DFT results

We ran PBEsol on PbGe3 (space group P-4m2) and found that its elastic constant C33 is 76.79 GPa, its elastic constant C44 is 33.58 GPa, its Poisson's ratio (Hill average) is 0.280, its longitudinal speed of sound in a polycrystal is 3.636 km/s, its transverse speed of sound in a polycrystal is 2.011 km/s and its elastic Debye temperature is 222.2 K.